DFT (r2SCAN) run on InRuSbO6 in P42nm finished: Sb 5s orbital occupancy per atom = 0.8, barycentre of the filled part of the Sb 5s band referenced to the valence band edge Ev = -9.19 eV, Sb 5p orbital occupancy per atom = 1.1, barycentre of the filled part of the Sb 5p band referenced to the valence band edge Ev = -5.92 eV, O 2p orbital occupancy per atom = 4.9, barycentre of the filled part of the O 2p band referenced to the valence band edge Ev = -3.88 eV